Computed values

Task: estimate the DFT (PBEsol) result for HfTi$_{5}$N$_{6}$ [C2/m] (-0.8% uniaxial strain along [100]).
Answer: lattice constant a 9.458 Å, lattice constant b 4.273 Å, lattice constant c 6.048 Å, density 7.184 g/cm³, mean distance to the nearest neighbour 2.087 Å and shortest distance from N to its first shell of neighbours 2.062 Å